With PBEsol, we obtain for GdCo2B2 (gadolinium cobalt boride) (I4/mmm) a resistivity at 300 K (a) of 18 μΩ cm and a resistivity at 300 K (c) of 8.9 μΩ cm.
Calculations on Lu5In3O (lutetium indium oxide) (I4/mcm) with r²SCAN yield a resistivity at 300 K (a) of 61 μΩ cm and a resistivity at 300 K (c) of 45 μΩ cm.